DFT results

At the r2SCAN + spin-orbit coupling level, holes in Na2LiAlH6 (Fm-3m) shows a peak thermoelectric power factor per relaxation time at room temperature of 15 ×10¹⁰ W/(m K² s), a peak thermoelectric power factor per relaxation time at 600 K of 43 ×10¹⁰ W/(m K² s) and a peak thermoelectric power factor per relaxation time at 900 K of 78 ×10¹⁰ W/(m K² s).
At the r²SCAN level, Pr2O2S (P-3m1) (at 600 K) shows a third-order anharmonic force in classically sampled thermal configurations as a percent of the harmonic force of 21, a 4ph percentage of the scattering rate of heat-carrying modes of 8 and a percentage of lattice thermal conductivity from wave-like tunnelling of 2.
At the r²SCAN level, Al$_{2}$Mg$_{2}$BaN$_{4}$ (Cm) shows a root-mean-square displacement of Ba along one axis at 298 K of 0.075 Å, a root-mean-square displacement of Mg along one axis at 298 K of 0.072 Å, a root-mean-square displacement of Al along one axis at 298 K of 0.060 Å and a root-mean-square displacement of N along one axis at 298 K of 0.068 Å.
According to r2SCAN + spin-orbit coupling, holes in MgCa$_{2}$O$_{3}$ (P-3m1) has a peak thermoelectric power factor per relaxation time at room temperature of 12 ×10¹⁰ W/(m K² s), a peak thermoelectric power factor per relaxation time at 600 K of 32 ×10¹⁰ W/(m K² s) and a peak thermoelectric power factor per relaxation time at 900 K of 49 ×10¹⁰ W/(m K² s).
At the r2SCAN+rVV10 level, vacancy-ordered double perovskite cesium hexachlorotechnetate (Fm-3m) shows a mean on-site interatomic force constant (IFC) for Cs of 31 N/m, a mean on-site interatomic force constant (IFC) for Tc of 293 N/m and a mean on-site interatomic force constant (IFC) for Cl of 80 N/m.
According to r²SCAN, silver orthotellurate (Ag$_{6}$TeO$_{6}$) (R-3) has a vibrational free energy at 50 K of 45 meV per atom, a vibrational free energy at 100 K of 40 meV per atom, a vibrational free energy at 200 K of 21 meV per atom, a vibrational free energy at 298 K of -8 meV per atom, a vibrational free energy at 600 K of -135 meV per atom and a vibrational free energy at 1000 K of -361 meV per atom.
At the HSE06 + spin-orbit coupling level, silicon monotelluride (SiTe) (Cmc2$_{1}$) shows a ratio of a-axis electrical conductivity to relaxation time at 600 K without doping of 0.00083 ×10¹⁸ per Ω m s, a ratio of a-axis electrical conductivity to relaxation time at 900 K without doping of 0.029 ×10¹⁸ per Ω m s, an intrinsic b-axis conductivity per unit relaxation time (σ$_{b}$/τ) at T = 600 K of 0.00096 ×10¹⁸ per Ω m s, an intrinsic b-axis conductivity per unit relaxation time (σ$_{b}$/τ) at T = 900 K of 0.031 ×10¹⁸ per Ω m s, a ratio of c-axis electrical conductivity to relaxation time at 600 K without doping of 0.0026 ×10¹⁸ per Ω m s and a ratio of c-axis electrical conductivity to relaxation time at 900 K without doping of 0.094 ×10¹⁸ per Ω m s.
According to r2SCAN+rVV10 and r2SCAN, InYSe$_{3}$ (R3m) (remark: signs depend on the cell's orientation) has a piezoelectric modulus d$_{15}$ of 1.7 pC/N, a piezoelectric modulus d$_{22}$ of 2.6 pC/N, a piezoelectric modulus d$_{31}$ of 2.0 pC/N and a piezoelectric modulus d$_{33}$ of -17.8 pC/N.
At the r2SCAN and r2SCAN+rVV10 level, Sn$_{3}$Sr$_{14}$As$_{12}$ (R3) shows a highest polar longitudinal optical phonon frequency of 220 cm^-1.
At the r²SCAN level, ZrPdF$_{6}$ (P-31c) (at 300 K) shows a grain-interior phonon thermal conductivity parallel to a at 100 nm grain size of 1.7 W m-1 K-1, a κ$_{L}$ ∥ b (within one 100 nm grain) of 1.7 W m-1 K-1 and an intragranular κ$_{lat}$ along the c axis (grain size 100 nm) of 3.0 W m-1 K-1.
According to HSE06 + spin-orbit coupling, holes in Sc$_{2}$O$_{2}$Te (I4/mmm) has a thermopower at 900 K for a doping level of 1e+18 cm⁻³ of 244 uV/K, a thermopower at 900 K for a doping level of 1e+19 cm⁻³ of 322 uV/K, a thermopower at 900 K for a doping level of 1e+20 cm⁻³ of 297 uV/K and a thermopower at 900 K for a doping level of 1e+21 cm⁻³ of 113 uV/K.
According to r2SCAN + spin-orbit coupling, holes in CdAg$_{2}$SiSe$_{4}$ (I-42m) (remark: The undoped crystal's own electrons and holes change the coefficient by 10 μV/K or more up to 10¹⁹ per cm³ at 900 K, and the second set's often at heavier doping and lower temperature too. Those values hang on the gap, and on giving electrons and holes the same relaxation time. r2SCAN usually makes a gap too narrow. HSE06 gives these bands a gap of 1.40 eV) has a peak thermoelectric power factor per relaxation time at room temperature of 12 ×10¹⁰ W/(m K² s), a peak thermoelectric power factor per relaxation time at 600 K of 31 ×10¹⁰ W/(m K² s) and a peak thermoelectric power factor per relaxation time at 900 K of 46 ×10¹⁰ W/(m K² s).
At the r2SCAN + spin-orbit coupling level, holes in Mo$_{2}$BiAgO$_{8}$ (I-4m2) shows a thermopower at 600 K for a doping level of 1e+18 cm⁻³ of 748 uV/K, a thermopower at 600 K for a doping level of 1e+19 cm⁻³ of 549 uV/K, a thermopower at 600 K for a doping level of 1e+20 cm⁻³ of 351 uV/K and a thermopower at 600 K for a doping level of 1e+21 cm⁻³ of 152 uV/K.
According to r²SCAN, RhSbSe (P2$_{1}$3) has a powder d$_{eff}$ of 13.0 pm/V, a maximum SHG coefficient d for parallel pump and harmonic polarizations of 17.8 pm/V, a refractive index of 4.435 and a Miller coefficient of 0.002 pm/V.
At the r2SCAN + spin-orbit coupling level, BaP$_{8}$ (P-1) (remark: The undoped crystal's own electrons and holes change the coefficient by 10 μV/K or more up to 10¹⁸ per cm³ at 900 K, and the second set's often at heavier doping and lower temperature too. Those values hang on the gap, and on giving electrons and holes the same relaxation time. r2SCAN usually makes a gap too narrow. HSE06 gives these bands a gap of 1.44 eV) shows a relaxation-time-normalized electrical conductivity of the undoped crystal at 600 K of 0.00043 ×10¹⁸ per Ω m s and a relaxation-time-normalized electrical conductivity of the undoped crystal at 900 K of 0.020 ×10¹⁸ per Ω m s.
According to r2SCAN + spin-orbit coupling, holes in 1T-hafnium diselenide (P-3m1) (remark: The undoped crystal's own electrons and holes change the coefficient by 10 μV/K or more up to 10¹⁸ per cm³ at 600 K and up to 10¹⁹ at 900 K, and the second set's often at heavier doping and lower temperature too. Those values hang on the gap, and on giving electrons and holes the same relaxation time. r2SCAN usually makes a gap too narrow. HSE06 gives these bands a gap of 0.96 eV) has a thermopower at 600 K for a doping level of 1e+18 cm⁻³ of 517 uV/K, a thermopower at 600 K for a doping level of 1e+19 cm⁻³ of 380 uV/K, a thermopower at 600 K for a doping level of 1e+20 cm⁻³ of 197 uV/K and a thermopower at 600 K for a doping level of 1e+21 cm⁻³ of 62 uV/K.